DFT results

compound  case  theory  remark  barrier to reaction from the molecule's energetically most favourable state beside the bond [eV]
amorphous phase of WO3  reaction W-O + H2 → W-H + H-O of one molecule with one W-O bond, bond with the minimum transition-state energy among those sampled  r²SCAN+rVV10  barely checked against measurements; a learned potential made the glass; its cells are open ones, with large voids; probably about 0.2 eV too low, to judge by coupled cluster on molecules; the search is unsure in glasses with a metal; reducing the cations instead may be far more favourable; the attacked bond doesn't fully break  1.42